First-principles data

crystal, symmetry, system, functional, remark, energy of substitution [eV]
chalcopyrite CuAlSe2, -, "phosphorus at the copper position (PCu), site fraction 1/10", DFT-PBEsol, -, 2.59
YRu2Ga2B, "P4/mmm, tetragonal", "gold at the ruthenium position (AuRu), site fraction 1/8", WC, doubtful: it includes the strain energy of another functional's geometry, 1.69
Ga3P2As, "P6_3mc, hexagonal", "cadmium at the gallium position (CdGa) (next to 1 As and 3 P), site fraction 1/24", DFT (LDA), doubtful: it includes the strain energy of another functional's geometry, 1.27
TaMn2Ga, "Fm-3m, cubic", "titanium at the tantalum position (TiTa), site fraction 1/8", PET-OMat-S (machine-learned potential), -, -0.33
Y2BiTe, "R-3m, rhombohedral", "selenium at the tellurium position (SeTe), site fraction 1/7", DFT-r2SCAN, -, -0.68
K2NaIrH6, "Fm-3m, cubic", "platinum at the iridium position (PtIr), site fraction 1/4", DFT-r2SCAN, -, 1.11
SrZnBiF, P4/nmm, "Sn substituting for Bi, 1 in 8", DFT-r2SCAN, -, 0.20
Cd5ZnTe6, "I222, orthorhombic", "antimony at the tellurium position (SbTe) (next to 3 Cd and 1 Zn), site fraction 1/12", DFT-r2SCAN, doubtful: it includes the strain energy of another functional's geometry, 1.53
SnSi7C2Ge6, "Cm, monoclinic", "phosphorus at the carbon position (PC) (4-fold site), site fraction 1/6", DFT-PBEsol, -, -1.21
Ba7Ca, Fm-3m, "Li substituting for Ca, 1 in 4", PET-OMat-S (machine-learned potential), -, 0.29
Hf2Ge, "I4/mcm, tetragonal", "lutetium at the hafnium position (LuHf), site fraction 1/16", r2SCAN+SOC, doubtful: it includes the strain energy of another functional's geometry, 0.45
Ba2AlTe4, "P2_1/m, monoclinic", "arsenic at the tellurium position (AsTe) (site 1 of 3), site fraction 1/16", DFT-PBEsol, doubtful, 1.76
β-Si3N4, "P6_3/m, hexagonal", "palladium at the silicon position (PdSi), site fraction 1/18", MACE-MPA-0 (machine-learned potential), -, 8.44
La2TiIr3Si4, "C222, orthorhombic", "zinc at the silicon position (ZnSi) (site 2 of 3), site fraction 1/12", DFT-HSE06, -, 1.41
Th3P4-type La3Te4, -, "chlorine at the tellurium position (ClTe), site fraction 1/16", OFR2, doubtful: it includes the strain energy of another functional's geometry, -0.42
Ta3CrC4, P4/mmm, "V substituting for Cr, 1 in 4", DFT-r2SCAN, doubtful: it includes the strain energy of another functional's geometry, -0.99